First-principles data

Formula & Space group & System & Method & Remark & Electron band mass [mₑ] \\
\hline
TlHgNO3Cl2 & P63/mmc & - & DFT (r2SCAN) & - & 1.21 \\
Li$_{2}$Ba$_{2}$AsBi & P$\bar{6}$m2 & in the unit cell of Li$_{2}$Ba$_{2}$SbBi & hybrid DFT (HSE06) & - & 0.15 \\
Cd$_{2}$SiGeP$_{3}$Bi & P1 & - & TASK & - & 0.13 \\
2H-CuAlO$_{2}$ & P6$_{3}$/mmc & under uniaxial strain of +2.4% in the [11$\bar{2}$0] direction, other dimensions fixed & DFT (PBEsol) & - & 0.66 \\
C9H9ClN2O2 & P-1 & +1.6% biaxial strain in the (001) plane & r²SCAN+D3(BJ) & - & 2.66 \\
C$_{14}$H$_{12}$N$_{2}$O$_{4}$ & P$\bar{1}$ & under 6 GPa & sX-LDA & doubtful & 2.78 \\
Sn$_{3}$O$_{4}$ & P2$_{1}$/c & - & AK13 & - & 0.63 \\
palmierite-type Ba3Nb2O8 & R-3m & +1% biaxial strain in the (0001) plane & DFT (PBEsol) & - & 0.43 \\
SiH4 & C2/c & - & r²SCAN+rVV10 & - & 0.67 \\
SrPdO$_{3}$ & P6$_{3}$/mmc & - & SCAN & - & 0.98 \\
Li3PO4 & I-42m & - & DFT (r2SCAN) & - & 0.62 \\
Yb2O2S & P-3m1 & - & hybrid DFT (HSE06) & doubtful & 0.47 \\
Na$_{2}$LiSbTe$_{4}$ & I$\bar{4}$ & - & DFT (PBEsol) & doubtful: the gap is so narrow that the bands may be inverted & 1.52 \\
Cs2SnF6 & Fm-3m & - & hybrid DFT (HSE06) & - & 0.64 \\
LaCdPO & R$\bar{3}$m & - & hybrid DFT (HSE06) & - & 0.48 \\
Sr4N2HBr & R-3m & - & LAK & - & 0.82 \\